With r2SCAN+rVV10, we obtain for antiperovskite Sr3SbN [No. 221] a crystallographic density D_x of 4.81 g/cc, a signed distance to the hull of all other phases (positive above) of -105 meV atom⁻¹ and an energy of cohesion of 3.85 eV atom⁻¹.
With PBEsol, we obtain for La3Be2Ga3WO14 [No. 150] a crystallographic density D_x of 6.21 g/cc.